Computed values

Within DFT (r2SCAN), ordered ScGa0.5Al0.5 [P4/mmm, no. 123] is found to have a Drude plasma frequency of 3.67 eV, a √⟨v_F²⟩ of 4.95 ×10⁵ m/s, a ρλ of 19.6 ×10⁻¹⁶ Ω m², a lowest Drude plasma frequency of 3.65 eV, a largest intraband plasma frequency of 3.71 eV and a resistivity scaling figure of merit ρλ for the best axis of 19.2 ×10⁻¹⁶ Ω m².